When Zn17Ga2 (space group R-3m, rhombohedral) is calculated with DFT (r2SCAN), the ε_1 at 633 nm is -38 and the optical dielectric constant (imaginary part, 633 nm) is 32.